{"formula": "Li1 O4 Rb1 W1", "sg": "#82", "xc": "PBEsol", "remark": "doubtful", "mh* (harmonic average over directions) [m_0]": 4.460}